Q: What does DFT (PBE) give for LiZnN (P42/mmc)?
A: The relative energy vs. F4̄3m ordering is 100.7 meV atom⁻¹.